Rb₃SbS₃ [P2₁3, No. 198] by r2SCAN+rVV10 -> ΔH_f -1.2 eV per atom
Tb₂B₂C₃ [Cmmm, No. 65] by r²SCAN -> Tb 5d projected DOS at the Fermi level (states/eV per Tb atom) 0.30, B 2p projected DOS at the Fermi level (states/eV per B atom) 0.049, C 2p projected DOS at the Fermi level (states/eV per C atom) 0.065
YNiCuSn [F4̄3m, No. 216] by r²SCAN -> C11 156 GPa, C12 87.0 GPa, C44 43.0 GPa
HAsTeO₅ [P2₁/c, No. 14] by r2SCAN+rVV10 -> electron effective mass parallel to the layers 0.82 m_0, n-type DOS effective mass 1.1 m_0, effective density of states in the conduction band at 300 K 3e+19 per cm³, ΔE to next CB 0.07 eV, hole effective mass 2.6 m_0, effective mass of holes within the layers 1.9 m_0
CaTiPt2 [P4/mmm] by r²SCAN -> ε_2 at 3 eV excluding the intraband (Drude) term 9.4, ε_2 at 5 eV excluding the intraband (Drude) term 11
Y₃Ga₅SnO₁₄ [P321, No. 150] by r²SCAN -> average Bader volume of Y 13.0 Å3, average Bader volume of Ga 8.2 Å3, average Bader volume of Sn 9.8 Å3, average Bader volume of O 13.8 Å3
Ac₆ReO₁₂ [R3̄, No. 148] by r²SCAN -> calculated VBM–CBM gap 0.4 eV
Mn₁₇S₁₈ [R3̄m, No. 166] by r²SCAN -> normalized volume derivative of the magnetic moment, (V/M)(dM/dV) 0.31, B 72.7 GPa